Calculated properties

compound  case  functional  remark  result
Ru(0001)-(2×2) with 0.25 ML of O in hcp sites  surface Ru atom (bonded to O and 9 Ru, and to N of the adsorbate; 1.1 Å below the adsorbate-free surface's top heavy atom; one of 2 alike) beside adsorbed atomic N, adsorption density 0.99 nm⁻²  PBEsol ΔSCF on r2SCAN+rVV10 geometries  -  Ru 3d5/2 BE (vs. EF, one-point calibration to experiment) 280.25 eV; Ru 3d5/2 core-level shift with respect to the substrate line 0.26 eV
amorphous SiO2 with 4.1 OH per nm²  Ru atom (in a molecule with no bond to the surface; bonded to 10 C) of intact adsorbed (benzene)(1,3-cyclohexadiene)ruthenium, coverage 0.69 per nm²  r2SCAN ΔSCF on r2SCAN+rVV10 geometries  its lab check passed, but had no case like this; one small patch, and a learned potential made the glass; the surface is metastable, as it has a lower form; its calibration, in a metal, may not carry over; less sure for a transition metal in a compound  Ru 3d5/2 XPS binding energy referred to the vacuum level of the surface before adsorption and calibrated to a single measured peak 285.54 eV
bare RuAl(110) surface  surface Ru atom (bonded to 6 Al and 4 Ru, and to 2 C of the adsorbate; 0.2 Å above the adsorbate-free surface's top heavy atom; one of 2 alike) beside intact adsorbed (benzene)(1,3-cyclohexadiene)ruthenium, adsorption density 1.00 nm⁻²  PBEsol ΔSCF on r2SCAN+rVV10 geometries  its lab check passed, but had no case like this; partly dissociated, with a bond stretched by over 18%; its calibration, in a metal, may not carry over; at best metastable, as a reacted form is lower  Ru 3d5/2 BE (vs. EF, one-point calibration to experiment) 279.15 eV
adsorbate-free Ir (111) facet  Ru atom (bonded to H and 10 C) of intact adsorbed Ru(EtCp)2, adsorption density 0.98 nm⁻²  r2SCAN ΔSCF on r2SCAN+rVV10 geometries  its lab check passed, but had no case like this; partly dissociated, with a bond stretched by over 18%; its calibration, in a metal, may not carry over; at best metastable, as a reacted form is lower; less sure for a transition metal in a compound  Ru 3d5/2 BE (vs. EF, one-point calibration to experiment) 280.91 eV